Simulation summary

According to DFT-r2SCAN, CoRb2F4 (space group I4/mmm) (-2% uniaxial strain parallel to [110]) has a magnetic moment of 0.43 μB per atom.

According to vdW-DF-cx, Ni2TiZrSi2 (space group P-4m2) (remark: doubtful: it includes the strain energy of another functional's geometry) has a formation energy of -0.79 eV per atom.

At the HSEsol level, Ti7P3 (space group P6_3mc) (at the lattice parameters of Sc7P3) shows a density of states within about 0.4 eV of the Fermi level of 0.868 states/eV per atom.

According to MACE-MPA-0 (machine-learned potential), HfNbCS (space group P3m1) has a shear modulus (Hill average) of 108.0 GPa, a Young's modulus (Hill average) of 271.3 GPa, a highest zone-centre vibration of the computed cell of 477.2 cm⁻¹, an energy relative to the P-6m2 order of -18.39 meV/atom, a Poisson's ratio (Hill average) of 0.256 and a longitudinal speed of sound in a polycrystal of 6.003 km/s.

At the vdW-DF-C09 level, Rb3CsS2 (space group P-4m2) shows an elastic constant C13 of 14.39 GPa, an elastic constant C33 of 35.49 GPa, an elastic constant C44 of 4.64 GPa, a Poisson's ratio (Hill average) of 0.362, a longitudinal speed of sound in a polycrystal of 3.024 km/s and a transverse speed of sound in a polycrystal of 1.406 km/s.

According to vdW-DF2, V2Mo2S3Te5 (space group P3m1) has a volume of 25.6 Å³ per atom.

At the DFT-r2SCAN level, RuCrTa2 (space group P4/mmm) shows a volume of 15.1 Å³ per atom.

According to DFT-HSE06, Ga2AlIn3P3Sb3 (space group P31m) (at the lattice parameters of In3AlGa2As3Sb3) has a calculated smallest direct gap of 0.396 eV.

According to DFT (LDA), Ti3Si (space group Fm-3m) has a volume of 14.5 Å³ per atom.

At the HSE06+BSE level, Lu2YLa3O9 (space group P3m1) (-2% (10-10) biaxial strain) shows a refractive index at 589 nm with excitons of 2.158.

According to DFT-r2SCAN, GeSiC3 (space group Imm2) (at a pressure of 7.5 GPa) has a longest distance from Si to its first shell of neighbours of 1.891 Å and a change in volume of -3.195 %.

At the DFT-PBEsol level, Ga2LiSc2 (space group P4/mbm) (remark: without LO-TO splitting) shows a highest zone-center phonon of 406 cm⁻¹.

At the r2SCAN+SOC level, Sc2AlSi2 (space group Immm) shows a formation energy of -0.74 eV per atom.

At the MACE-MPA-0 (machine-learned potential) level, AlFeOsTi (space group F-43m) (+1.2% (001) biaxial strain) shows an energy relative to the unstrained cell of 5.002 meV/atom and a mean in-plane stress, positive in tension of 4.819 GPa.

At the HSE03 level, Mg5SrP4 (space group P-3m1) shows a calculated smallest direct gap of 2.467 eV.

At the DFT-PBEsol level, GaIn3Y4O12 (space group P-1) shows a volume of 12.4 Å³ per atom.

At the mBEEF level, ZnV4C2As (space group P-6m2) (+1.5% uniaxial strain parallel to [11-20]) shows a density of states within about 0.2 eV of the Fermi level of 0.546 states/eV per atom.

According to r2SCAN+D3(BJ), VCu3O4 (space group P-3m1) (remark: doubtful) has a hole mass (harmonic mean over directions) of 3.021 m_e.

At the LC-ωPBE+SOC level, MgPb4Se2Te3 (space group I4mm) shows a calculated band gap of 2.88 eV.

At the DFT-r2SCAN level, Ga2YSb (space group P4/mmm) (remark: doubtful) shows a mean Fermi velocity of 7.496 10⁵ m/s.

At the r2SCAN+SOC level, MnC18N5H16O4 (space group P-1) (+3% uniaxial strain parallel to [001]) shows a magnetic moment of 0.09 μB per atom.

At the DFT-r2SCAN level, Ag2PbGeS3Se (space group P2_1) shows a hole mass (harmonic mean over directions) of 0.439 m_e.

At the DFT-r2SCAN level, Pt2Si3 (space group P6_3/mmc) shows a volume of 15.9 Å³ per atom.

According to PBEsol+DMFT, Fe3CoN4 (space group P-43m) (+0.5% biaxial strain in the (001) plane) has a calculated band gap of 0.00 eV.